Simulation summary

Calculations on the Ge_Y–Vac_Y complex in cubic Y2O3 (No. 206) (charge -1, spin 1/2, on the Y site with 6 O at a mean 2.28 Å and the Y site with 6 O at a mean 2.28 Å, about C1 symmetry, nucleus: Y with 6 O at 2.20 to 2.49 Å, 2.21 Å from the atom with the most spin) with HSE06 (remark: this charge is never the stable one; the isotropic part lacks core polarization) yield a ⁸⁹Y principal hyperfine coupling constant (smallest in magnitude) of 8.44 MHz, a ⁸⁹Y HFC principal value (middle in magnitude) of 8.70 MHz and an yttrium-89 principal hyperfine coupling of greatest magnitude of 8.81 MHz.